the H interstitial at the interface of coherently strained Si0.75Ge0.25 on Si(001) (Si0.75Ge0.25, 1.3 Å from interface 1, bonding to Si: 2 at charge +1, 1 at charge -1) was studied in TASK (remark: one site in one model; a metastable level in HSE06; its depth differs with its charge; the same calculation in HSE06 missed its lab check), where its transition level above valence band of Si0.75Ge0.25 (+1/0) equals 0.51 eV.

Within r²SCAN, a Ge vacancy near the SiO2/Si0.75Ge0.25(001) interface (Si0.75Ge0.25 strained to Si) (2.1 Å into Si0.75Ge0.25 from interface 1, local environment 1 Ge + 3 Si) (remark: one site in one model; a metastable level in HSE06; the defect moves or rebonds away from this site; includes a wider rearrangement of the stack; a lower state of another sort isn't counted; the same calculation in HSE06 missed its lab check) is found to have a transition level above valence band of Si0.75Ge0.25 (0/-1) of 0.47 eV.

a silicon dangling bond backed by one atom each of germanium, oxygen and silicon with added sulfur close to where HfO2/SiO2 meets Si0.75Ge0.25(001) strained to silicon (0.6 Å into the Si0.75Ge0.25 from interface 1, its upper (001) face against SiO2) was studied in TASK (remark: one site in one model; a metastable level in HSE06; a lower structure may be missing; the passivant also bonds to other atoms; the defect moves or rebonds away from this site; the same calculation in HSE06 missed its lab check), where its transition level above valence band of Si0.75Ge0.25 (+1/0) equals 0.12 eV.